Relaxed structures from a DFT study of the reaction TiCl4 → TiCl3* + Cl* (dissociative adsorption) on bare Co(0001)

They can include metastable forms and reference structures, such as a clean host or a free molecule. Learned potentials proposed many of the starting structures, and made any amorphous part.

A slab (Cl4Co64Ti, net moment 114.1 μB), relaxed in r2SCAN+rVV10 with the first 32 atoms held:
69
Lattice="9.8533 0 0 -4.9267 8.5332 0 0 0 22.5" pbc="T T F"
Co 0 1.422 6
Co 2.463 1.422 6
Co 4.927 1.422 6
Co 7.39 1.422 6
Co -1.232 3.555 6
Co 1.232 3.555 6
Co 3.695 3.555 6
Co 6.158 3.555 6
Co -2.463 5.689 6
Co 0 5.689 6
Co 2.463 5.689 6
Co 4.927 5.689 6
Co -3.695 7.822 6
Co -1.232 7.822 6
Co 1.232 7.822 6
Co 3.695 7.822 6
Co 1.232 0.711 8.001
Co 3.695 0.711 8.001
Co 6.158 0.711 8.001
Co 8.622 0.711 8.001
Co 0 2.844 8.001
Co 2.463 2.844 8.001
Co 4.927 2.844 8.001
Co 7.39 2.844 8.001
Co -1.232 4.978 8.001
Co 1.232 4.978 8.001
Co 3.695 4.978 8.001
Co 6.158 4.978 8.001
Co -2.463 7.111 8.001
Co 0 7.111 8.001
Co 2.463 7.111 8.001
Co 4.927 7.111 8.001
Co 2.461 1.424 10.045
Co 6.141 3.507 10.033
Co -2.429 5.728 10.034
Co 4.89 5.711 10.045
Co 1.229 7.824 10.039
Co -0.001 1.429 10.051
Co 4.912 1.431 10.084
Co 7.391 1.425 10.065
Co -1.25 3.566 10.096
Co 1.225 3.553 10.051
Co 3.715 3.565 10.086
Co -0.002 5.687 10.065
Co 2.458 5.682 10.07
Co -3.693 7.8 10.086
Co -1.246 7.831 10.083
Co 3.698 7.83 10.069
Co 6.183 4.964 11.803
Co 1.226 0.703 11.958
Co 3.677 0.721 11.972
Co 6.158 0.712 11.965
Co 8.626 0.716 11.959
Co 0.023 2.831 12.001
Co 7.394 2.834 12.048
Co 2.467 2.854 11.959
Co -1.22 4.98 12.049
Co 1.23 4.971 11.96
Co -0.001 7.112 11.965
Co 2.443 7.123 11.971
Co 4.924 2.843 12.123
Co 3.678 4.998 12.057
Co -2.463 7.114 12.124
Co 4.901 7.116 12.058
Ti 6.171 4.971 13.933
Cl -1.515 3.72 14.11
Cl 4.074 6.18 14.176
Cl 5.067 2.962 14.534
Cl -2.498 6.932 14.535

A slab (Cl4Co64Ti, net moment 114.1 μB), relaxed in r2SCAN+rVV10 with the first 32 atoms held:
69
Lattice="9.8533 0 0 -4.9267 8.5332 0 0 0 22.5" pbc="T T F"
Co 0 1.422 6
Co 2.463 1.422 6
Co 4.927 1.422 6
Co 7.39 1.422 6
Co -1.232 3.555 6
Co 1.232 3.555 6
Co 3.695 3.555 6
Co 6.158 3.555 6
Co -2.463 5.689 6
Co 0 5.689 6
Co 2.463 5.689 6
Co 4.927 5.689 6
Co -3.695 7.822 6
Co -1.232 7.822 6
Co 1.232 7.822 6
Co 3.695 7.822 6
Co 1.232 0.711 8.001
Co 3.695 0.711 8.001
Co 6.158 0.711 8.001
Co 8.622 0.711 8.001
Co 0 2.844 8.001
Co 2.463 2.844 8.001
Co 4.927 2.844 8.001
Co 7.39 2.844 8.001
Co -1.232 4.978 8.001
Co 1.232 4.978 8.001
Co 3.695 4.978 8.001
Co 6.158 4.978 8.001
Co -2.463 7.111 8.001
Co 0 7.111 8.001
Co 2.463 7.111 8.001
Co 4.927 7.111 8.001
Co -0.002 1.421 10.044
Co 2.458 1.416 10.037
Co 4.918 1.421 10.046
Co 3.698 3.566 10.049
Co 1.226 7.827 10.049
Co 7.385 1.443 10.083
Co -1.262 3.551 10.078
Co 1.218 3.566 10.051
Co 6.176 3.552 10.076
Co -2.467 5.711 10.086
Co 0.013 5.696 10.055
Co 2.456 5.684 10.078
Co 4.903 5.699 10.054
Co -3.699 7.806 10.086
Co -1.241 7.809 10.082
Co 3.691 7.825 10.052
Co 0.002 2.822 11.948
Co 2.461 2.83 11.942
Co 4.915 2.824 11.949
Co 1.221 0.723 11.963
Co 3.696 0.728 11.966
Co 6.155 0.708 11.967
Co 8.617 0.708 11.966
Co 1.255 4.937 12.038
Co 3.66 4.937 12.03
Co -1.217 4.965 11.999
Co 6.147 4.971 11.989
Co 0.017 7.115 11.993
Co 2.456 7.121 11.96
Co 4.897 7.116 12.014
Co -2.461 7.178 12.085
Co 7.38 2.844 12.156
Ti -2.467 5.155 14.03
Cl 4.878 5.47 14.031
Cl 0.031 5.327 14.076
Cl -2.428 7.469 14.494
Cl 7.32 2.918 14.657

A slab (Cl4Co64Ti, net moment 113.9 μB), relaxed in r2SCAN+rVV10 with the first 32 atoms held:
69
Lattice="9.8533 0 0 -4.9267 8.5332 0 0 0 22.5" pbc="T T F"
Co 0 1.422 6
Co 2.463 1.422 6
Co 4.927 1.422 6
Co 7.39 1.422 6
Co -1.232 3.555 6
Co 1.232 3.555 6
Co 3.695 3.555 6
Co 6.158 3.555 6
Co -2.463 5.689 6
Co 0 5.689 6
Co 2.463 5.689 6
Co 4.927 5.689 6
Co -3.695 7.822 6
Co -1.232 7.822 6
Co 1.232 7.822 6
Co 3.695 7.822 6
Co 1.232 0.711 8.001
Co 3.695 0.711 8.001
Co 6.158 0.711 8.001
Co 8.622 0.711 8.001
Co 0 2.844 8.001
Co 2.463 2.844 8.001
Co 4.927 2.844 8.001
Co 7.39 2.844 8.001
Co -1.232 4.978 8.001
Co 1.232 4.978 8.001
Co 3.695 4.978 8.001
Co 6.158 4.978 8.001
Co -2.463 7.111 8.001
Co 0 7.111 8.001
Co 2.463 7.111 8.001
Co 4.927 7.111 8.001
Co 3.693 3.563 10.047
Co 6.153 3.554 10.04
Co -2.462 5.676 10.041
Co 2.461 5.695 10.037
Co -0.031 1.438 10.057
Co 2.468 1.409 10.065
Co 4.913 1.42 10.077
Co 7.388 1.418 10.054
Co 1.218 3.547 10.05
Co -1.228 3.566 10.071
Co -0.011 5.702 10.079
Co 4.925 5.712 10.069
Co -3.708 7.815 10.08
Co 1.228 7.817 10.053
Co 3.714 7.832 10.095
Co -1.218 7.856 10.089
Co 1.252 4.972 11.95
Co 6.146 4.965 11.946
Co 1.225 0.721 11.968
Co 6.161 0.696 11.957
Co 8.591 0.715 12.041
Co 0.007 2.886 12.03
Co 2.469 2.872 11.952
Co 4.934 2.856 11.966
Co 7.38 2.854 11.957
Co -1.232 4.976 12.028
Co 3.675 4.976 11.96
Co -2.43 7.097 11.974
Co 2.454 7.115 11.959
Co 3.686 0.771 12.114
Co 0.006 7.103 12.05
Co 4.916 7.059 12.106
Cl 0.081 1.475 14.011
Cl -1.309 6.359 14.048
Ti -3.053 8.202 14.005
Cl 3.593 1.166 14.547
Cl 5.096 6.693 14.54

A slab (Cl4Co64Ti, net moment 114.2 μB), relaxed in r2SCAN+rVV10 with the first 32 atoms held:
69
Lattice="9.8533 0 0 -4.9267 8.5332 0 0 0 22.5" pbc="T T F"
Co 0 1.422 6
Co 2.463 1.422 6
Co 4.927 1.422 6
Co 7.39 1.422 6
Co -1.232 3.556 6
Co 1.232 3.556 6
Co 3.695 3.556 6
Co 6.158 3.556 6
Co -2.463 5.689 6
Co 0 5.689 6
Co 2.463 5.689 6
Co 4.927 5.689 6
Co -3.695 7.822 6
Co -1.232 7.822 6
Co 1.232 7.822 6
Co 3.695 7.822 6
Co 1.232 0.711 8.001
Co 3.695 0.711 8.001
Co 6.158 0.711 8.001
Co 8.622 0.711 8.001
Co 0 2.844 8.001
Co 2.463 2.844 8.001
Co 4.927 2.844 8.001
Co 7.39 2.844 8.001
Co -1.232 4.978 8.001
Co 1.232 4.978 8.001
Co 3.695 4.978 8.001
Co 6.158 4.978 8.001
Co -2.463 7.111 8.001
Co 0 7.111 8.001
Co 2.463 7.111 8.001
Co 4.927 7.111 8.001
Co -0.005 1.428 10.039
Co -0.005 5.656 10.045
Co 4.922 5.695 10.044
Co -1.288 7.842 10.034
Co 1.277 7.842 10.033
Co 2.46 1.43 10.064
Co 4.922 1.41 10.096
Co 7.382 1.431 10.065
Co -1.245 3.564 10.069
Co 1.234 3.564 10.07
Co 3.696 3.559 10.051
Co 6.147 3.561 10.052
Co -2.45 5.711 10.087
Co 2.439 5.71 10.087
Co -3.7 7.814 10.084
Co 3.689 7.816 10.084
Co -0.004 7.146 11.804
Co 1.227 0.718 11.964
Co 3.685 0.728 12.049
Co 6.162 0.728 12.05
Co 8.617 0.718 11.966
Co -0.004 2.828 11.972
Co 2.465 2.852 11.959
Co 4.923 2.878 12.001
Co 7.379 2.853 11.961
Co 3.68 4.984 11.957
Co 6.165 4.985 11.958
Co 4.922 7.098 11.972
Co -1.227 4.96 12.058
Co 1.219 4.96 12.061
Co -2.469 7.117 12.124
Co 2.462 7.116 12.124
Ti -0.004 7.131 13.935
Cl 4.919 1.095 14.114
Cl -0.003 4.71 14.179
Cl -2.296 7.176 14.536
Cl 2.288 7.176 14.536

A slab (Cl4Co64Ti, net moment 114.3 μB), relaxed in r2SCAN+rVV10 with the first 32 atoms held:
69
Lattice="9.8533 0 0 -4.9267 8.5332 0 0 0 22.5" pbc="T T F"
Co 0 1.422 6
Co 2.463 1.422 6
Co 4.927 1.422 6
Co 7.39 1.422 6
Co -1.232 3.555 6
Co 1.232 3.555 6
Co 3.695 3.555 6
Co 6.158 3.555 6
Co -2.463 5.689 6
Co 0 5.689 6
Co 2.463 5.689 6
Co 4.927 5.689 6
Co -3.695 7.822 6
Co -1.232 7.822 6
Co 1.232 7.822 6
Co 3.695 7.822 6
Co 1.232 0.711 8.001
Co 3.695 0.711 8.001
Co 6.158 0.711 8.001
Co 8.622 0.711 8.001
Co 0 2.844 8.001
Co 2.463 2.844 8.001
Co 4.927 2.844 8.001
Co 7.39 2.844 8.001
Co -1.232 4.978 8.001
Co 1.232 4.978 8.001
Co 3.695 4.978 8.001
Co 6.158 4.978 8.001
Co -2.463 7.111 8.001
Co 0 7.111 8.001
Co 2.463 7.111 8.001
Co 4.927 7.111 8.001
Co 2.421 1.425 10.04
Co 7.396 1.428 10.045
Co 4.942 1.456 10.038
Co 1.223 3.571 10.041
Co 2.463 5.693 10.039
Co -1.226 7.785 10.047
Co 3.688 7.825 10.046
Co 0.005 1.415 10.082
Co 3.708 3.543 10.072
Co -1.239 3.569 10.054
Co 6.14 3.563 10.099
Co -2.473 5.68 10.091
Co -0.013 5.701 10.101
Co 4.932 5.697 10.053
Co -3.687 7.843 10.087
Co 1.208 7.819 10.075
Co 3.691 0.713 11.861
Co 2.447 2.861 11.945
Co 3.685 4.985 11.95
Co 6.168 0.718 11.963
Co 8.623 0.714 11.972
Co 7.394 2.826 11.963
Co -0.005 2.854 11.96
Co 1.232 4.981 11.965
Co 6.11 4.977 12.03
Co -2.465 7.137 12.025
Co 2.472 7.105 11.96
Co 4.908 7.127 11.956
Co 1.238 0.722 12.139
Co 4.913 2.841 12.132
Co -1.211 4.953 12.057
Co 0.024 7.142 12.101
Cl -2.524 5.649 13.874
Ti 3.74 0.809 14.009
Cl 1.54 0.779 14.641
Cl 4.717 2.8 14.586
Cl 0.266 7.663 14.576

A slab (Cl4Co64Ti, net moment 114.3 μB), relaxed in r2SCAN+rVV10 with the first 32 atoms held:
69
Lattice="9.8533 0 0 -4.9267 8.5332 0 0 0 22.5" pbc="T T F"
Co 0 1.422 6
Co 2.463 1.422 6
Co 4.927 1.422 6
Co 7.39 1.422 6
Co -1.232 3.555 6
Co 1.232 3.555 6
Co 3.695 3.555 6
Co 6.158 3.555 6
Co -2.463 5.689 6
Co 0 5.689 6
Co 2.463 5.689 6
Co 4.927 5.689 6
Co -3.695 7.822 6
Co -1.232 7.822 6
Co 1.232 7.822 6
Co 3.695 7.822 6
Co 1.232 0.711 8.001
Co 3.695 0.711 8.001
Co 6.158 0.711 8.001
Co 8.622 0.711 8.001
Co 0 2.844 8.001
Co 2.463 2.844 8.001
Co 4.927 2.844 8.001
Co 7.39 2.844 8.001
Co -1.232 4.978 8.001
Co 1.232 4.978 8.001
Co 3.695 4.978 8.001
Co 6.158 4.978 8.001
Co -2.463 7.111 8.001
Co 0 7.111 8.001
Co 2.463 7.111 8.001
Co 4.927 7.111 8.001
Co -0.007 1.421 10.039
Co 7.388 1.434 10.038
Co 1.234 3.547 10.047
Co 3.693 3.563 10.041
Co -0.026 5.664 10.033
Co 1.265 7.824 10.038
Co -1.272 7.854 10.045
Co 2.477 1.422 10.085
Co 4.908 1.406 10.075
Co -1.241 3.569 10.084
Co 6.149 3.566 10.054
Co -2.452 5.682 10.111
Co 2.451 5.712 10.068
Co 4.934 5.69 10.081
Co -3.713 7.821 10.072
Co 3.688 7.805 10.097
Co -0.013 7.122 11.849
Co 1.23 0.742 11.96
Co 6.162 0.733 11.952
Co 8.618 0.72 11.965
Co 0.006 2.83 11.966
Co 4.927 2.847 11.959
Co 2.468 2.855 11.971
Co 7.371 2.85 11.963
Co 1.238 4.973 11.955
Co 3.662 4.968 11.953
Co -2.472 7.1 12.023
Co 4.93 7.12 12.028
Co 3.695 0.706 12.148
Co -1.175 4.954 12.113
Co 6.155 4.967 12.054
Co 2.449 7.126 12.129
Cl 6.088 6.407 13.897
Ti 0.075 7.114 13.988
Cl 3.838 0.447 14.637
Cl -0.604 5 14.573
Cl 2.281 7.374 14.573

A slab (Cl4Co64Ti, net moment 114.3 μB), relaxed in r2SCAN+rVV10 with the first 32 atoms held:
69
Lattice="9.8533 0 0 -4.9267 8.5332 0 0 0 22.5" pbc="T T F"
Co 0 1.422 6
Co 2.463 1.422 6
Co 4.927 1.422 6
Co 7.39 1.422 6
Co -1.232 3.555 6
Co 1.232 3.555 6
Co 3.695 3.555 6
Co 6.158 3.555 6
Co -2.463 5.689 6
Co 0 5.689 6
Co 2.463 5.689 6
Co 4.927 5.689 6
Co -3.695 7.822 6
Co -1.232 7.822 6
Co 1.232 7.822 6
Co 3.695 7.822 6
Co 1.232 0.711 8.001
Co 3.695 0.711 8.001
Co 6.158 0.711 8.001
Co 8.622 0.711 8.001
Co 0 2.844 8.001
Co 2.463 2.844 8.001
Co 4.927 2.844 8.001
Co 7.39 2.844 8.001
Co -1.232 4.978 8.001
Co 1.232 4.978 8.001
Co 3.695 4.978 8.001
Co 6.158 4.978 8.001
Co -2.463 7.111 8.001
Co 0 7.111 8.001
Co 2.463 7.111 8.001
Co 4.927 7.111 8.001
Co -0.009 1.425 10.05
Co 6.14 3.535 10.036
Co 1.226 3.552 10.047
Co -2.448 5.715 10.031
Co 2.46 1.42 10.063
Co 4.91 1.429 10.086
Co 7.383 1.421 10.056
Co -1.245 3.567 10.056
Co 3.699 3.557 10.093
Co -0.01 5.702 10.072
Co 2.456 5.684 10.056
Co 4.898 5.712 10.072
Co -3.707 7.807 10.088
Co -1.232 7.834 10.097
Co 1.218 7.824 10.055
Co 3.703 7.826 10.077
Co 6.182 4.98 11.9
Co 1.206 0.725 11.954
Co 3.682 0.74 12.035
Co 6.17 0.726 11.967
Co 8.61 0.725 11.974
Co 2.431 2.838 11.991
Co -0.007 2.851 11.961
Co 7.377 2.854 11.992
Co -1.245 4.951 11.991
Co 1.207 4.978 11.958
Co 3.665 4.978 12.024
Co -2.487 7.09 12.035
Co 2.455 7.109 11.953
Co 4.936 2.851 12.064
Co 0.035 7.101 12.054
Co 4.913 7.125 12.123
Cl -1.216 7.86 13.881
Ti 5.783 5.031 14.03
Cl 3.889 3.649 14.21
Cl 4.989 7.113 14.576
Cl -2.291 4.251 15.124

A slab (Cl4Co64Ti, net moment 114.3 μB), relaxed in r2SCAN+rVV10 with the first 32 atoms held:
69
Lattice="9.8533 0 0 -4.9267 8.5332 0 0 0 22.5" pbc="T T F"
Co 0 1.422 6
Co 2.463 1.422 6
Co 4.927 1.422 6
Co 7.39 1.422 6
Co -1.232 3.556 6
Co 1.232 3.556 6
Co 3.695 3.556 6
Co 6.158 3.556 6
Co -2.463 5.689 6
Co 0 5.689 6
Co 2.463 5.689 6
Co 4.927 5.689 6
Co -3.695 7.822 6
Co -1.232 7.822 6
Co 1.232 7.822 6
Co 3.695 7.822 6
Co 1.232 0.711 8.001
Co 3.695 0.711 8.001
Co 6.158 0.711 8.001
Co 8.622 0.711 8.001
Co 0 2.844 8.001
Co 2.463 2.844 8.001
Co 4.927 2.844 8.001
Co 7.39 2.844 8.001
Co -1.232 4.978 8.001
Co 1.232 4.978 8.001
Co 3.695 4.978 8.001
Co 6.158 4.978 8.001
Co -2.463 7.111 8.001
Co 0 7.111 8.001
Co 2.463 7.111 8.001
Co 4.927 7.111 8.001
Co 0.036 1.421 10.033
Co 7.367 1.462 10.041
Co 1.23 3.566 10.039
Co 3.69 3.559 10.044
Co 4.926 5.681 10.043
Co 3.669 7.796 10.026
Co 2.459 1.409 10.104
Co 4.9 1.416 10.053
Co -1.248 3.546 10.069
Co 6.172 3.555 10.084
Co -2.467 5.709 10.061
Co -0.009 5.696 10.053
Co 2.457 5.704 10.092
Co -3.691 7.841 10.088
Co -1.23 7.821 10.094
Co 1.242 7.816 10.081
Co 6.16 0.719 11.943
Co 8.618 0.705 11.851
Co 4.936 7.112 11.945
Co 3.705 0.741 12.043
Co -0.007 2.858 11.956
Co 2.461 2.859 11.967
Co 4.913 2.85 11.959
Co -1.241 4.952 11.956
Co 1.217 4.969 11.963
Co 3.7 4.973 11.973
Co 6.153 4.993 11.965
Co 0.037 7.08 12.025
Co 1.196 0.74 12.111
Co -2.493 7.091 12.054
Co 2.477 7.111 12.132
Co 7.37 2.844 12.156
Cl -1.17 7.807 13.868
Ti 8.555 0.722 13.991
Cl 0.849 1.138 14.632
Cl 7.089 2.383 14.582
Cl 2.81 7.202 14.597
